When the XPS Se 3d5/2 signal of cubic Sc₃Se₃S (I4₁32, cubic) is calculated with DFT-HSE06, the core-level binding energy referenced to the Fermi level is 53.82 eV.
We ran r2SCAN+U and HSE06 on tetragonal Ca₆MoO₈ (I4/mmm, tetragonal) and found that its strongest infrared line wavenumber is 299 1/cm, its IR intensity of the most intense mode is 2344 km/mol, its IR intensity summed over all modes is 10614 km/mol and its highest polar LO phonon frequency is 619 1/cm.
When rhombohedral perovskite BiAlO₃ is calculated with DFT-r2SCAN, the highest polar LO phonon frequency is 685 1/cm.
When orthorhombic NbNiP (Pnma, orthorhombic) is calculated with DFT-r2SCAN, the rms displacement u_rms of P along [100] at T = 298 K is 0.060 angstrom, the rms vibrational amplitude of P in the b direction at 298 K is 0.058 angstrom and the rms thermal displacement of P atoms parallel to c at 298 K is 0.067 angstrom.
When InGaAs2 (I-42d) is calculated with HSE06 with spin–orbit coupling, the σ_a/τ (undoped, 600 K) is 0.0012 ×10¹⁸ per Ω m s, the σ_a/τ (undoped, 900 K) is 0.031 ×10¹⁸ per Ω m s, the c-axis electrical conductivity per relaxation time σ/τ of the undoped material at 600 K is 0.0012 ×10¹⁸ per Ω m s and the c-axis electrical conductivity per relaxation time σ/τ of the undoped material at 900 K is 0.031 ×10¹⁸ per Ω m s.
We ran r2SCAN+U on Fe2BP3O12 (P63/m) (at 600 K) and found that its heat-carrier mean free path (median) is 22 nm, its median heat-carrier speed is 3.9 km/s and its median heat-carrier lifetime is 6.2 ps.
We ran DFT-HSE06 on orthorhombic CaYCuS₃ (Cmcm, orthorhombic) and found that its optical dielectric constant is 5.81, its refractive index is 2.41, its birefringence magnitude is 0.137, its normal-incidence reflectance below the band gap is 0.171 and its high-frequency polarizability α_∞ is 18.2 Å³ per formula unit.
When melilite-type Ba₂CoSi₂O₇ is calculated with r2SCAN+U, the square root of the per-axis mean-square displacement (MSD) of Ba at 0 K is 0.037 angstrom, the square root of the per-axis mean-square displacement (MSD) of Co at 0 K is 0.043 angstrom, the square root of the per-axis mean-square displacement (MSD) of Si at 0 K is 0.042 angstrom and the square root of the per-axis mean-square displacement (MSD) of O at 0 K is 0.060 angstrom.
When holes in CaTi(SO4)3 (R3c) is calculated with HSE06 with spin–orbit coupling (remark: The holes are so heavy that they may hop rather than move in bands, which the calculation assumes), the peak thermoelectric power factor per relaxation time at 300 K is 6.8 ×10¹⁰ W/(m K² s), the peak thermoelectric power factor per relaxation time at 600 K is 5.6 ×10¹⁰ W/(m K² s) and the peak thermoelectric power factor per relaxation time at 900 K is 5.0 ×10¹⁰ W/(m K² s).
We ran r2SCAN+rVV10 and r2SCAN on monoclinic Sn₂Se₃S (Pm, monoclinic) (remark: signs depend on the cell's orientation) and found that its piezoelectric stress coefficient e31 is 0.00 C m⁻², its piezoelectric stress coefficient e32 is -0.08 C m⁻², its piezoelectric stress coefficient e33 is 0.07 C m⁻² and its piezoelectric stress coefficient e35 is -0.02 C m⁻².
We ran HSE06 with spin–orbit coupling on positive charge carriers (holes) in monoclinic CaSn(PO₄)₂ (C2/m, monoclinic) and found that its peak thermoelectric power factor per relaxation time at 300 K is 15 ×10¹⁰ W/(m K² s), its peak thermoelectric power factor per relaxation time at 600 K is 24 ×10¹⁰ W/(m K² s) and its peak thermoelectric power factor per relaxation time at 900 K is 27 ×10¹⁰ W/(m K² s).
We ran DFT-r2SCAN on M'-type YbTaO₄ (300 K) and found that its phonon thermal conductivity along the a axis is 7.1 W/mK, its κ_lat (b axis) is 4.2 W/mK and its κ_L,c is 7.2 W/mK.